Computed values

Formula & Symmetry & Case & Method & Remark & Principal ⁸⁹Y hyperfine value (smallest in size) [MHz] & Principal ⁸⁹Y hyperfine value (middle in size) [MHz] & Principal ⁸⁹Y hyperfine value (largest in size) [MHz] \\
\hline
cubic yttrium sesquioxide & Ia$\bar{3}$, cubic & F substituting for O, charge 0, spin 1/2, about C1 symmetry, nucleus: Y with 6 O at 2.24 to 2.37 Å, 3.72 Å from the atom with the most spin & HSE06 & hardly checked against measurements for such a metal; this charge is never the stable one; the orbital term is left out, and may be large; the isotropic part lacks core polarization & -17.9 & -18.9 & -26.5 \\